Calculations on Zr3TaC4 (Cmmm) with DFT (r2SCAN) yield a density ρ of 8.35 g cm⁻³, an energy relative to competing phases of 1 meV/atom, a cohesive energy of 7.89 eV per atom and a total density of states (TDOS) at EF of 0.19 per eV per atom.
With DFT (r2SCAN), we obtain for FeBeSi (I4mm) a calculated energy gap of 0.6 eV.